Calculated properties

Crystal & Space group & System & Method & Remark & Result \\
\hline
Ti$_{2}$MoGe$_{6}$ & C222 & - & rMS-RPBEl & - & density of states within about 0.2 eV of the Fermi energy 0.324 states/eV per atom \\
CaNi$_{4}$Si$_{6}$ & I$\bar{4}$2m & - & DFT-r2SCAN & - & ΔE$_{f}$ -0.36 eV atom⁻¹ \\
Ba4SbTe2Cl & I4/mmm & (100) surface, 13.7 Å film & DFT-r2SCAN & - & surface energy σ 0.30 J/m^2 \\
(001)-oriented TiCuSb surface & I4/mmm & 13.4-Å-thick slab & DFT-r2SCAN & - & surface energy σ 0.80 J/m^2 \\
RhNiAuIn & F-43m & Ga substituting for Au, 1 in 8 & DFT-HSE06 & - & energy of substitution -1.83 eV \\
6H hexagonal perovskite Ba$_{3}$SrTa$_{2}$O$_{9}$ & - & neutral barium-site vacancy ($\mathrm{V_{Ba}}$) (12-fold site), calculated in a cell of 30 atoms & optB88-vdW & - & cell spin magnetic moment 1.996 μ_B; largest single-site spin moment (m$_{max}$) 0.409 μ_B \\
(001)-oriented Pd$_{8}$AuIn$_{2}$ surface & Immm & 12.0-Å-thick slab & HISS & doubtful: it includes the strain energy of another functional's geometry & surface energy σ 1.48 J/m^2 \\
(110)-oriented TiCoNiCu surface & P4mm & 6.3-Å-thick slab & mBEEF & doubtful & work function Φ 4.70 eV \\